DFT results

- amorphous GeO2, one HF molecule, at one cell's bottleneck, in a ring of 9 Ge and 9 O atoms, centred 2.43 Å from the nearest atom of the undisturbed glass, closest contact H to O 1.75 Å: transition-state theory on r2SCAN+rVV10 (remark: not checked against measurements; a learned potential made the glass; uncertain by an order of magnitude or more; a real film may be far more permeable) log10 of the permeability in mol/(m s Pa) (that cell's, dilute gas, 200 °C) -13.4, log10 of the permeability in mol/(m s Pa) (that cell's, dilute gas, 400 °C) -13.8
- non-crystalline SiOₓ of composition x = 1.75 (Si₄₀O₇₀ cell), one NH3 molecule, at one cell's bottleneck, in a ring of 7 Si and 7 O atoms, centred 1.78 Å from the nearest atom of the undisturbed glass, closest contact N to Si 1.93 Å: transition-state theory on r2SCAN+rVV10 (remark: not checked against measurements; the glass is a bond-switching model; may hold only below about 10^3 Pa; uncertain by an order of magnitude or more; a real film may be far more permeable) log10 of the permeability in mol/(m s Pa) (that cell's, dilute gas, 25 °C) -25.3
- Ta₃N₅ in the amorphous state, one Ar atom, at one cell's bottleneck, in a ring of 5 Ta and 5 N atoms, centred 1.78 Å from the nearest atom of the undisturbed glass, closest contact Ar to N 2.44 Å: transition-state theory on r2SCAN+rVV10 (remark: not checked against measurements; a learned potential made the glass; bonds of the glass change; a lower path may be missing; uncertain by an order of magnitude or more; a real film may be far more permeable) log10 of the permeability in mol/(m s Pa) (that cell's, dilute gas, 25 °C) -111.3, log10 of the permeability in mol/(m s Pa) (that cell's, dilute gas, 200 °C) -75.5, log10 of the permeability in mol/(m s Pa) (that cell's, dilute gas, 400 °C) -57.3
- Sc₂O₃ in the amorphous state, one Ar atom, single-cell bottleneck, center-to-nearest-atom distance 2.05 Å in the pristine glass, closest approach 2.46 Å between Ar and O: transition-state theory on r2SCAN+rVV10 (remark: not checked against measurements; a learned potential made the glass; bonds of the glass change; the gas only turns or shifts at the saddle; a lower path may be missing; uncertain by an order of magnitude or more; a real film may be far more permeable) log10 of the permeability in mol/(m s Pa) (that cell's, dilute gas, 25 °C) -92.4, log10 of the permeability in mol/(m s Pa) (that cell's, dilute gas, 200 °C) -63.6, log10 of the permeability in mol/(m s Pa) (that cell's, dilute gas, 400 °C) -48.9
- As₂Se₃ in the amorphous state, one H2O molecule, single-cell bottleneck, center-to-nearest-atom distance 2.18 Å in the pristine glass, closest approach 2.22 Å between H and Se: transition-state theory on r2SCAN+rVV10 (remark: not checked against measurements; a learned potential made the glass; may hold only below about 10^3 Pa; a lower path may be missing; uncertain by an order of magnitude or more; a real film may be far more permeable) log10 of the permeability in mol/(m s Pa) (that cell's, dilute gas, 25 °C) -20.7
- Y₂Si₂O₇ in the amorphous state, one triplet O2 molecule, at the bottleneck of one simulation cell, centered 1.75 Å from the nearest atom of the unperturbed glass, shortest guest–host contact O···O 2.23 Å: transition-state theory on r2SCAN+rVV10 (remark: not checked against measurements; a learned potential made the glass; bonds of the glass change; the search can miss sites where the gas takes an electron or reacts; what the saddle joins is unconfirmed; the barrier is only a lower bound for its path; the gas is partly an ion, which semilocal DFT favours; some of the gas's spin passes to the glass; one of the path's saddles is unconfirmed, so the barrier may be too low; a lower path may be missing; uncertain by an order of magnitude or more; a real film may be far more permeable) log10 of the permeability in mol/(m s Pa) (that cell's, dilute gas, 25 °C) -61.9, log10 of the permeability in mol/(m s Pa) (that cell's, dilute gas, 200 °C) -44.8, log10 of the permeability in mol/(m s Pa) (that cell's, dilute gas, 400 °C) -36.1, log10 of the permeability in mol/(m s Pa) (that cell's, dilute gas, 900 °C) -27.2
- Na₂Si₂O₅ in the amorphous state, one H2O molecule, at one cell's bottleneck, in a ring of 4 Na, 2 Si and 6 O atoms, centred 1.94 Å from the nearest atom of the undisturbed glass, closest contact H to O 1.48 Å: transition-state theory on r2SCAN+rVV10 (remark: not checked against measurements; a learned potential made the glass; bonds of the glass change; for the intact gas, which may also react with the glass; one of the path's saddles is unconfirmed, so the barrier may be too low; a lower path may be missing; uncertain by an order of magnitude or more; a real film may be far more permeable) log10 of the permeability in mol/(m s Pa) (that cell's, dilute gas, 200 °C) -18.5, log10 of the permeability in mol/(m s Pa) (that cell's, dilute gas, 400 °C) -17.7
- Hf₂Si₂O₅N₂ in the amorphous state, one H2O molecule: transition-state theory on rev-vdW-DF2 on r2SCAN+rVV10 geometries (remark: not checked against measurements; a learned potential made the glass; may hold only below about 10^-5 Pa; for the intact gas, which may also react with the glass; may be too low, as a cell with no path isn't counted; uncertain by an order of magnitude or more; a real film may be far more permeable; in some cells the gas reacts beyond the saddle, or a lower path may be missing) log10 of the permeability in mol/(m s Pa) (dilute gas, 25 °C, median over 4 cells) -49.3
- silicon-rich hydrogenated amorphous silicon nitride (SiN:H) with 13% H (modelled as Si52N56H16), one Ar atom: transition-state theory on PBE0-D3(BJ) on r2SCAN+rVV10 geometries (remark: not checked against measurements; the glass is a bond-switching model; uncertain by an order of magnitude or more; a real film may be far more permeable) log10 of the permeability in mol/(m s Pa) (dilute gas, 25 °C, median over 5 cells) -102.2, log10 of the permeability in mol/(m s Pa) (dilute gas, 200 °C, median over 5 cells) -69.7, log10 of the permeability in mol/(m s Pa) (dilute gas, 400 °C, median over 5 cells) -53.2
- Y₂O₃ in the amorphous state, one Ar atom, single-cell bottleneck, center-to-nearest-atom distance 1.89 Å in the pristine glass, closest approach 2.43 Å between Ar and O: transition-state theory on r2SCAN+rVV10 (remark: not checked against measurements; a learned potential made the glass; bonds of the glass change; the gas only turns or shifts at the saddle; the barrier is only a lower bound for its path; a lower path may be missing; uncertain by an order of magnitude or more; a real film may be far more permeable) log10 of the permeability in mol/(m s Pa) (that cell's, dilute gas, 25 °C) -82.1, log10 of the permeability in mol/(m s Pa) (that cell's, dilute gas, 200 °C) -57.0, log10 of the permeability in mol/(m s Pa) (that cell's, dilute gas, 400 °C) -44.2
- amorphous InGaZnO4, one Ne atom: transition-state theory on r2SCAN on r2SCAN+rVV10 geometries (remark: not checked against measurements; a learned potential made the glass; uncertain by an order of magnitude or more; a real film may be far more permeable; in some cells a lower path may be missing, or the top is approximate, as no saddle converged) log10 of the permeability in mol/(m s Pa) (dilute gas, 25 °C, median over 5 cells) -57.5, log10 of the permeability in mol/(m s Pa) (dilute gas, 200 °C, median over 5 cells) -41.4, log10 of the permeability in mol/(m s Pa) (dilute gas, 400 °C, median over 5 cells) -33.3
- GeSe₂ in the amorphous state, one CH4 molecule: transition-state theory on r2SCAN on r2SCAN+rVV10 geometries (remark: not checked against measurements; a learned potential made the glass; uncertain by an order of magnitude or more; a real film may be far more permeable; in some cells the gas only turns or shifts at the saddle, or the barrier is only a lower bound for its path, or a lower path may be missing) log10 of the permeability in mol/(m s Pa) (dilute gas, 25 °C, median over 5 cells) -34.5, log10 of the permeability in mol/(m s Pa) (dilute gas, 200 °C, median over 5 cells) -27.1, log10 of the permeability in mol/(m s Pa) (dilute gas, 400 °C, median over 5 cells) -23.3
- SiO₂ (amorphous, ordinary density, from bond switching), one Xe atom, at one cell's bottleneck, in a ring of 10 Si and 10 O atoms, centred 2.56 Å from the nearest atom of the undisturbed glass, closest contact Xe to O 2.92 Å: transition-state theory on r2SCAN+rVV10 (remark: not checked against measurements; the glass is a bond-switching model; uncertain by an order of magnitude or more; a real film may be far more permeable) log10 of the permeability in mol/(m s Pa) (that cell's, dilute gas, 25 °C) -36.5, log10 of the permeability in mol/(m s Pa) (that cell's, dilute gas, 200 °C) -28.4, log10 of the permeability in mol/(m s Pa) (that cell's, dilute gas, 400 °C) -24.2, log10 of the permeability in mol/(m s Pa) (that cell's, dilute gas, 900 °C) -20.0
- amorphous MgSiO3, one Kr atom, at one cell's bottleneck, in a ring of 3 Mg, 6 Si and 9 O atoms, centred 1.11 Å from the nearest atom of the undisturbed glass, closest contact Kr to O 2.61 Å: transition-state theory on r2SCAN+rVV10 (remark: not checked against measurements; a learned potential made the glass; bonds of the glass change; a lower path may be missing; uncertain by an order of magnitude or more; a real film may be far more permeable) log10 of the permeability in mol/(m s Pa) (that cell's, dilute gas, 25 °C) -87.2, log10 of the permeability in mol/(m s Pa) (that cell's, dilute gas, 200 °C) -60.3, log10 of the permeability in mol/(m s Pa) (that cell's, dilute gas, 400 °C) -46.7, log10 of the permeability in mol/(m s Pa) (that cell's, dilute gas, 900 °C) -32.8
- La₂Si₂O₇ in the amorphous state, one H2O molecule: transition-state theory on rev-vdW-DF2 on r2SCAN+rVV10 geometries (remark: not checked against measurements; a learned potential made the glass; may hold only below about 10^-4 Pa; for the intact gas, which may also react with the glass; uncertain by an order of magnitude or more; a real film may be far more permeable; in some cells what the saddle joins is unconfirmed, or the barrier is only a lower bound for its path, or a lower path may be missing) log10 of the permeability in mol/(m s Pa) (dilute gas, 25 °C, median over 5 cells) -32.4
- Al₃O₃N in the amorphous state, one Kr atom, at one cell's bottleneck, in a ring of 5 Al, 2 N and 3 O atoms, centred 1.84 Å from the nearest atom of the undisturbed glass, closest contact Kr to N 2.47 Å: transition-state theory on r2SCAN+rVV10 (remark: not checked against measurements; a learned potential made the glass; bonds of the glass change; a lower path may be missing; uncertain by an order of magnitude or more; a real film may be far more permeable) log10 of the permeability in mol/(m s Pa) (that cell's, dilute gas, 25 °C) -131.7, log10 of the permeability in mol/(m s Pa) (that cell's, dilute gas, 200 °C) -88.4, log10 of the permeability in mol/(m s Pa) (that cell's, dilute gas, 400 °C) -66.4
- amorphous ZrSiO4, one Ar atom: transition-state theory on PBE0-D3(BJ) on r2SCAN+rVV10 geometries (remark: not checked against measurements; a learned potential made the glass; uncertain by an order of magnitude or more; a real film may be far more permeable) log10 of the permeability in mol/(m s Pa) (dilute gas, 25 °C, median over 5 cells) -56.4, log10 of the permeability in mol/(m s Pa) (dilute gas, 200 °C, median over 5 cells) -40.8, log10 of the permeability in mol/(m s Pa) (dilute gas, 400 °C, median over 5 cells) -33.0, log10 of the permeability in mol/(m s Pa) (dilute gas, 900 °C, median over 5 cells) -25.0
- amorphous Al2SiO5, one Kr atom, at one cell's bottleneck, in a ring of 3 Al, 3 Si and 6 O atoms, centred 2.19 Å from the nearest atom of the undisturbed glass, closest contact Kr to O 2.56 Å: transition-state theory on r2SCAN+rVV10 (remark: not checked against measurements; a learned potential made the glass; bonds of the glass change; uncertain by an order of magnitude or more; a real film may be far more permeable) log10 of the permeability in mol/(m s Pa) (that cell's, dilute gas, 25 °C) -75.3, log10 of the permeability in mol/(m s Pa) (that cell's, dilute gas, 200 °C) -52.9, log10 of the permeability in mol/(m s Pa) (that cell's, dilute gas, 400 °C) -41.5, log10 of the permeability in mol/(m s Pa) (that cell's, dilute gas, 900 °C) -30.0
- TiO₂ in the amorphous state, one N2 molecule, at one cell's bottleneck, in a ring of 6 Ti and 6 O atoms, centred 1.52 Å from the nearest atom of the undisturbed glass, closest contact N to Ti 2.09 Å: transition-state theory on r2SCAN+rVV10 (remark: not checked against measurements; a learned potential made the glass; bonds of the glass change; one of the path's saddles is unconfirmed, so the barrier may be too low; a lower path may be missing; uncertain by an order of magnitude or more; a real film may be far more permeable) log10 of the permeability in mol/(m s Pa) (that cell's, dilute gas, 25 °C) -84.0, log10 of the permeability in mol/(m s Pa) (that cell's, dilute gas, 200 °C) -58.9, log10 of the permeability in mol/(m s Pa) (that cell's, dilute gas, 400 °C) -46.1